Calculated properties

Crystal & Space group & Method & Result \\
\hline
orthorhombic Co6 Rh2 Ru1 & Immm & MACE-MPA-0 (machine-learned potential) & VRH shear modulus G 107.8 GPa; VRH-averaged elastic modulus E 275.4 GPa; maximum zone-centre phonon frequency ω_max of the modelled cell 216.7 cm⁻¹; E_mix (ref. RuRh₈ and RuCo₈, both I4/mmm) 40.92 meV per atom; Hill-averaged Poisson ratio 0.278; isotropic aggregate VP 5.929 km/s \\
Ag6Cu & R-3 & PET-OMAD-S (machine-learned potential) & VRH shear modulus G 35.87 GPa; VRH-averaged elastic modulus E 97.56 GPa; elastic tensor component C11 175.2 GPa; elastic tensor component C12 92.21 GPa; elastic tensor component C13 81.20 GPa; elastic tensor component C33 186.2 GPa \\